With HISS, we obtain for C replacing N (C(N)) in sinoite (N2OSi2) (μ_tot(q = +1) = 0 μB, μ_tot(q = 0) = 1 μB) (remark: such values missed their lab check) an E_rel (q = +1, from the q = 0 geometry) of 0.85 eV, a S (q = +1, from the q = 0 geometry) of 12, an effective harmonic phonon energy of the q = +1 potential energy curve in the +1/0 configuration coordinate diagram of 59 meV, an E_rel (q = 0, from the q = +1 geometry) of 0.94 eV, a S (q = 0, from the q = +1 geometry) of 13 and an effective harmonic phonon energy of the q = 0 potential energy curve in the +1/0 configuration coordinate diagram of 64 meV.

With HSE, we obtain for a vacant Y site (Va(Y)) in cubic O3Y2 (at the Y site with 6 O neighbors (average distance 2.28 Å), spin moment 1 μB in the -2 charge state and 0 μB in the -3 charge state) (remark: one charge is never the lowest (negative U); such values missed their lab check) an E_rel (q = -2, from the q = -3 geometry) of 0.96 eV, a S (q = -2, from the q = -3 geometry) of 25, an effective harmonic phonon energy of the q = -2 potential energy curve in the -2/-3 configuration coordinate diagram of 33 meV, an E_rel (q = -3, from the q = -2 geometry) of 1.34 eV, a S (q = -3, from the q = -2 geometry) of 32 and an effective harmonic phonon energy of the q = -3 potential energy curve in the -2/-3 configuration coordinate diagram of 37 meV.

With HISS, we obtain for Si on Hf's site next to a vacancy of O in monoclinic HfO2 (P21/c) (on the O site with 3 Hf neighbours at a mean 2.08 Å, net spin 1 μB at charge +1 and 0 μB at charge 0, in a metastable form at charge 0) (remark: one charge is never the lowest (negative U); such values missed their lab check) an E_rel (q = +1, from the q = 0 geometry) of 1.32 eV, a S (q = +1, from the q = 0 geometry) of 44, an effective harmonic phonon energy of the q = +1 potential energy curve in the +1/0 configuration coordinate diagram of 25 meV, an E_rel (q = 0, from the q = +1 geometry) of 1.16 eV, a S (q = 0, from the q = +1 geometry) of 40 and an effective harmonic phonon energy of the q = 0 potential energy curve in the +1/0 configuration coordinate diagram of 24 meV.

Calculations on Ga on Mg's site in MgO (Fm-3m) (net spin 1 μB at charge 0 and 0 μB at charge -1) with HSE (remark: one charge is never the lowest (negative U); such values missed their lab check) yield an E_rel (q = 0, from the q = -1 geometry) of 1.44 eV, a S (q = 0, from the q = -1 geometry) of 21, an effective harmonic phonon energy of the q = 0 potential energy curve in the 0/-1 configuration coordinate diagram of 61 meV, an E_rel (q = -1, from the q = 0 geometry) of 1.32 eV, a S (q = -1, from the q = 0 geometry) of 18 and an effective harmonic phonon energy of the q = -1 potential energy curve in the 0/-1 configuration coordinate diagram of 65 meV.

Calculations on the complex formed by a vacant O site and C replacing O (Va(O)–C(O)) in alpha-quartz O2Si (μ_tot(q = 0) = 2 μB, μ_tot(q = -1) = 1 μB) with r²SCAN (remark: the spin is unsure; a lower electronic state was found; such values missed their lab check) yield an E_rel (q = 0, from the q = -1 geometry) of 1.13 eV, a S (q = 0, from the q = -1 geometry) of 18, an effective harmonic phonon energy of the q = 0 potential energy curve in the 0/-1 configuration coordinate diagram of 52 meV, an E_rel (q = -1, from the q = 0 geometry) of 1.16 eV, a S (q = -1, from the q = 0 geometry) of 18 and an effective harmonic phonon energy of the q = -1 potential energy curve in the 0/-1 configuration coordinate diagram of 56 meV.

Calculations on Fe replacing Si (Fe(Si)) in 3C-CSi (μ_tot(q = +2) = 2 μB, μ_tot(q = +1) = 1 μB) with DD-r2SCAN (remark: the spin is unsure; such values missed their lab check) yield an E_rel (q = +2, from the q = +1 geometry) of 0.17 eV, a S (q = +2, from the q = +1 geometry) of 2.2, an effective harmonic phonon energy of the q = +2 potential energy curve in the +2/+1 configuration coordinate diagram of 60 meV, an E_rel (q = +1, from the q = +2 geometry) of 0.18 eV, a S (q = +1, from the q = +2 geometry) of 2.3 and an effective harmonic phonon energy of the q = +1 potential energy curve in the +2/+1 configuration coordinate diagram of 62 meV.

With HSE, we obtain for the complex formed by H at an interstitial site and Y replacing Zr (H(i)–Y(Zr)) in ordered Hf0.5Zr0.5O2 (Pc, monoclinic) (spin magnetic moments of 1 and 0 μB in charge states -1 and -2, respectively, metastable in charge state -1) (remark: one charge is never the lowest (negative U); such values missed their lab check) an E_rel (q = -1, from the q = -2 geometry) of 1.78 eV, a S (q = -1, from the q = -2 geometry) of 70, an effective harmonic phonon energy of the q = -1 potential energy curve in the -1/-2 configuration coordinate diagram of 23 meV, an E_rel (q = -2, from the q = -1 geometry) of 2.55 eV, a S (q = -2, from the q = -1 geometry) of 74 and an effective harmonic phonon energy of the q = -2 potential energy curve in the -1/-2 configuration coordinate diagram of 32 meV.

With r²SCAN, we obtain for the complex formed by a vacant Al site and Zn replacing Al (Va(Al)–Zn(Al)) in wurtzite AlN (P63mc, hexagonal) (spin magnetic moments of 2 and 1 μB in charge states -2 and -3, respectively, metastable in charge state -3) (remark: the pair isn't bound at some charges; such values missed their lab check) an E_rel (q = -2, from the q = -3 geometry) of 0.52 eV, a S (q = -2, from the q = -3 geometry) of 7.5, an effective harmonic phonon energy of the q = -2 potential energy curve in the -2/-3 configuration coordinate diagram of 57 meV, an E_rel (q = -3, from the q = -2 geometry) of 0.64 eV, a S (q = -3, from the q = -2 geometry) of 8.5 and an effective harmonic phonon energy of the q = -3 potential energy curve in the -2/-3 configuration coordinate diagram of 66 meV.

With HSE, we obtain for the Al self-interstitial (Al(i)) in sapphire (Al2O3) (spin magnetic moments of 1 and 0 μB in charge states 0 and -1, respectively, metastable in charge state -1) (remark: a lower electronic state was found; such values missed their lab check) an E_rel (q = 0, from the q = -1 geometry) of 1.47 eV, a S (q = 0, from the q = -1 geometry) of 28, an effective harmonic phonon energy of the q = 0 potential energy curve in the 0/-1 configuration coordinate diagram of 44 meV, an E_rel (q = -1, from the q = 0 geometry) of 1.48 eV, a S (q = -1, from the q = 0 geometry) of 27 and an effective harmonic phonon energy of the q = -1 potential energy curve in the 0/-1 configuration coordinate diagram of 48 meV.

With r²SCAN, we obtain for Mo replacing Ga (Mo(Ga)) in beta-Ga2O3 (C2/m, monoclinic) (gallium site having 4 oxygen neighbours, mean distance 1.84 Å, excess of spin-up over spin-down worth 0 μB at charge +3 and 1 μB at charge +2, charge +2 relaxed to a metastable form) (remark: such values missed their lab check) an E_rel (q = +3, from the q = +2 geometry) of 1.14 eV, a S (q = +3, from the q = +2 geometry) of 41, an effective harmonic phonon energy of the q = +3 potential energy curve in the +3/+2 configuration coordinate diagram of 23 meV, an E_rel (q = +2, from the q = +3 geometry) of 1.19 eV, a S (q = +2, from the q = +3 geometry) of 42 and an effective harmonic phonon energy of the q = +2 potential energy curve in the +3/+2 configuration coordinate diagram of 24 meV.

With HSE, we obtain for Ir replacing Zr (Ir(Zr)) in m-O2Zr (μ_tot(q = -1) = 0 μB, μ_tot(q = -2) = 1 μB) (remark: a lower electronic state was found; one charge is never the lowest (negative U); such values missed their lab check) an E_rel (q = -1, from the q = -2 geometry) of 3.04 eV.

Calculations on C replacing B (C(B)) in BN (F-43m, cubic) (μ_tot(q = +1) = 0 μB, μ_tot(q = 0) = 1 μB) with DD-r2SCAN (remark: one charge is never the lowest (negative U); from an extrapolated curve; such values missed their lab check) yield an E_rel (q = 0, from the q = +1 geometry) of 2.37 eV and a S (q = 0, from the q = +1 geometry) of 28.